We ran r2SCAN+D3(BJ)-ATM+SOC on Sb substituting for Se in MoReS<sub>3</sub>Se (P3m1) (1 of 4 replaced) (remark: doubtful: the cells may differ in a second way, such as a distortion that only some of them made, so their differences needn't come from the stated change) and found that its density of states N(E) averaged over approximately E<sub>F</sub> ± 0.4 eV is 0.251 states/eV per atom.
When C substituting for N (site 3 of 3) in HfZr<sub>7</sub>N<sub>8</sub> (C2/m) (dopant: C, 12.5%) is calculated with PBE, the density of states N(E) averaged over approximately E<sub>F</sub> ± 0.4 eV is 0.305 states/eV per atom.
We ran SCAN on Ir<sub>3</sub>RuSe<sub>8</sub> (R-3) (remark: doubtful) and found that its density of states N(E) averaged over approximately E<sub>F</sub> ± 0.4 eV is 0.611 states/eV per atom.
We ran rSCAN on Zr substituting for Y in cubic Laves phase YIr<sub>2</sub> (dopant: Zr, 25%) (remark: doubtful: the average over energy may be far from the value at the Fermi level itself, and can even change the other way) and found that its density of states N(E) averaged over approximately E<sub>F</sub> ± 0.4 eV is 0.710 states/eV per atom.